DFT results

- La5Ag4 (C2/m): r²SCAN mean Bader atomic volume of lanthanum 29.5 Å^3, mean Bader atomic volume of silver 31.3 Å^3
- tetragonal AuCo2Ti (P4/mmm): r²SCAN average volume per atom 13.2 A^3/atom
- tetragonal CrMo14Nb (P4/mmm): r²SCAN Nb 4d partial density of states at the Fermi level per eV per Nb atom 0.37, Mo 4d partial density of states at the Fermi level per eV per Mo atom 0.40, Cr 3d partial density of states at the Fermi level per eV per Cr atom 0.72
- C14 Os2Ho: r²SCAN Ho 5d partial density of states at the Fermi level per eV per Ho atom 0.41, Os 5d partial density of states at the Fermi level per eV per Os atom 1.20